Calculated properties

Q: What does MS0 give for the Bi_{Si} defect in tetragonal cobalt palladium silicide Co₂PdSi₂ (space group P4/mbm) (1 out of 12)?
A: The density of states within about 0.4 eV of the Fermi energy is 0.523 states/eV per atom.

Q: What does HSE06 give for cubic intermetallic Li₂MgIr (space group P4̄3m)?
A: The density of states within about 0.4 eV of the Fermi energy is 0.259 states/eV per atom.

Task: estimate the r2SCAN+SOC result for the Sn_{Pt}× defect (site 2 of 3) in tetragonal intermetallic Ba₂Pt₄Ga₃Sn (space group P4̄m2) (30-atom supercell).
Answer: density of states within about 0.4 eV of the Fermi energy 0.464 states/eV per atom

Task: estimate the HISS result for orthorhombic calcium silver silicide CaAg₂Si₂ (space group Fmmm).
Answer: density of states within about 0.4 eV of the Fermi energy 0.231 states/eV per atom

Q: What does optPBE-vdW give for orthorhombic intermetallic Ti₂Pt₃ (space group Fmmm)?
A: The density of states within about 0.4 eV of the Fermi energy is 0.764 states/eV per atom.

Task: estimate the PBEsol result for the Ga_{Co} defect in trigonal intermetallic CoAl₁₁ (space group P3̄m1) (1 out of 4).
Answer: density of states within about 0.4 eV of the Fermi energy 0.458 states/eV per atom, degree of spin polarisation around EF -2.16 % and largest local spin magnetic moment μ_spin 0.314 μ_B

Task: estimate the r2SCAN+D3(BJ) result for monoclinic zirconium titanium vanadium nitride Zr₂TiV₃N₈ (space group Cm).
Answer: density of states within about 0.4 eV of the Fermi energy 0.405 states/eV per atom

Q: What does r2SCAN+SOC give for Ca2Pt3Cu (space group R-3m)?
A: The density of states within about 0.4 eV of the Fermi energy is 0.486 states/eV per atom.

Q: What does r2SCAN give for the Mg_{Ag} defect in monoclinic intermetallic Au₆Ag₂Zn₃ (space group C2/m) (1 out of 6)?
A: The density of states within about 0.4 eV of the Fermi energy is 0.253 states/eV per atom.

Q: What does HSE06 give for Pd5Cu5B2 (space group F-43m)?
A: The density of states within about 0.4 eV of the Fermi energy is 0.224 states/eV per atom.

Task: estimate the TPSS result for tetragonal intermetallic MoPt₉In₂ (space group P4/mmm).
Answer: density of states within about 0.4 eV of the Fermi energy 0.625 states/eV per atom

Q: What does r2SCAN give for orthorhombic intermetallic WMoIrRh (space group Pmmm)?
A: The density of states within about 0.4 eV of the Fermi energy is 0.515 states/eV per atom.

Q: What does optB88-vdW give for LaZn4 (space group Cmcm)?
A: The density of states within about 0.4 eV of the Fermi energy is 0.627 states/eV per atom.

Q: What does HSE06 give for orthorhombic intermetallic Pd₄Al₇Co (space group Amm2) (middle one of the dopant pairs)?
A: The density of states within about 0.4 eV of the Fermi energy is 0.343 states/eV per atom, the degree of spin polarisation around EF is -4.79 %, the total spin magnetic moment of the cell is 3.878 μ_B and the largest local spin magnetic moment μ_spin is 2.061 μ_B.

Task: estimate the HSE12s result for the V_{Al}× defect (next to 4 Al, 4 Nb and 4 Ni) in tetragonal intermetallic NbMoNi₂Al₄ (space group P4̄m2) (32-atom supercell).
Answer: density of states within about 0.4 eV of the Fermi energy 0.588 states/eV per atom

Q: What does MVS give for Ir (iridium)?
A: The density of states within about 0.4 eV of the Fermi energy is 0.843 states/eV per atom.